{"formula": "O-precovered Ru(0001) (0.25 ML, hcp sites, 2×2)", "case": "surface Ru atom (bonded to 9 Ru, and to Cl of the adsorbate; 1.2 Å below the adsorbate-free surface's top heavy atom; one of 3 alike) beside reacted SiCl4 (split into Cl2Si (on O and Ru) and 2 × Cl (on Ru)), adsorption density 0.99 nm⁻²", "xc": "r2SCAN ΔSCF on r2SCAN+rVV10 geometries", "remark": "its lab check passed, but had no case like this; other products may be lower", "BE(Ru 3d5/2) relative to the Fermi edge with single-line experimental calibration [eV]": 279.69, "Ru 3d5/2 chemical shift referenced to the substrate's own Ru 3d5/2 line [eV]": -0.31, "Ru 3d5/2 CLS in the initial-state approximation, relative to the substrate peak [eV]": -0.22, "final-state component of the Ru 3d5/2 CLS (referenced to the substrate line) [eV]": -0.09}
{"formula": "bare (110) face of RuAl", "case": "surface Ru atom (bonded to H, 6 Al and 4 Ru, and to C and Al of the adsorbate; 0.2 Å above the adsorbate-free surface's top heavy atom) beside intact adsorbed AlEt3, adsorption density 1.00 nm⁻²", "xc": "r2SCAN ΔSCF on r2SCAN+rVV10 geometries", "remark": "its lab check passed, but had no case like this; its calibration, in a metal, may not carry over", "BE(Ru 3d5/2) relative to the Fermi edge with single-line experimental calibration [eV]": 278.84}